First-principles data

Fe-langasite TaFe3Sr3Si2O14 by r2SCAN+U and HSE06 → highest polar longitudinal optical phonon frequency 1016 cm-1